Calculated properties

* orthorhombic indium monosulfide (space group Pnnm), Rh-for-In substitution, 25% Rh: HSE06 calculated gap between the highest occupied and lowest unoccupied levels 0.000 eV
* sulfur trioxide (space group P21/c), Sb-for-S substitution, 1 in 8: HSE06+D3(BJ) calculated gap between the highest occupied and lowest unoccupied levels 2.195 eV, total magnetization of the cell 1 Bohr magnetons, largest local magnetic moment (spin contribution) 0.768 Bohr magnetons
* CaS5Sn2 (space group Pmmn), neutral Sn self-interstitial, 32-atom cell: TM calculated gap between the highest occupied and lowest unoccupied levels 0.091 eV
* In5Al3PSb7 (space group Pm), neutral Sb vacancy (site 2 of 7), 32-atom cell: HSE06 calculated gap between the highest occupied and lowest unoccupied levels 0.000 eV
* W2Mo2S5Te3 (space group P3m1), Sc substituting for W (next to 6 S), 1 in 6: N12 calculated gap between the highest occupied and lowest unoccupied levels 0.000 eV
* ordered Ga0.75Al0.25P0.25Sb0.75 (space group Amm2), Si-for-Sb substitution (next to 4 Ga), 1 in 12: BLYP+D3 calculated gap between the highest occupied and lowest unoccupied levels 0.000 eV
* SiSn (space group Imm2), neutral Sn vacancy (site 3 of 5), 30-atom cell: revTPSS calculated gap between the highest occupied and lowest unoccupied levels 0.000 eV
* Cs3KAg2Sb2 (space group Pm), Hg substituting for Ag, 1 in 8: HSE06 calculated gap between the highest occupied and lowest unoccupied levels 0.240 eV, largest local magnetic moment (spin contribution) 0.104 Bohr magnetons
* ZnC4H2O4 (space group C2/c), P-for-C substitution (next to 1 H), 6.25% P: GW (G0W0 from r2SCAN) calculated gap between the highest occupied and lowest unoccupied levels 3.663 eV
* Al5As6Ga (space group P2), neutral As self-interstitial, 24-atom cell: PBEsol calculated gap between the highest occupied and lowest unoccupied levels 0.000 eV
* α-uranium trioxide (space group P-3m1), neutral U-site vacancy, 36-atom cell: DD-r2SCANH calculated gap between the highest occupied and lowest unoccupied levels 2.172 eV, total magnetization of the cell 6 Bohr magnetons, largest local magnetic moment (spin contribution) 0.652 Bohr magnetons
* Li6CuB4O10 (space group P1): HSE06 calculated gap between the highest occupied and lowest unoccupied levels 4.246 eV, largest local magnetic moment (spin contribution) 0.750 Bohr magnetons